reaction Ru(chd)(CO)3* → Ru(CO)3* + chd* on Ru(0001) precovered with 3.8 NH per nm², 1.59 nm² cell, chd: 1,3-cyclohexadiene by r2SCAN+rVV10//rev-vdW-DF2 (remark: the same calculation in rev-vdW-DF2 missed its lab check on clean surfaces' barriers; the barrier may be too high, as the path starts above the reactants' lowest state; only an estimate, as no saddle converged; the clean surface's value is doubtful) → ETS(covered) − ETS(clean), both relative to the gas phase 1.53 eV